At the LAK level, indium tin antimonide (InSnSb) (space group P3m1, no. 156) (-0.75% uniaxial strain along [0001]) shows an atomic volume of 34 Å³/atom.

At the GLLB-SC level, SiTeS (space group I2₁2₁2₁, no. 24) shows a direction-averaged hole mass mh (harmonic mean) of 0.796 m₀.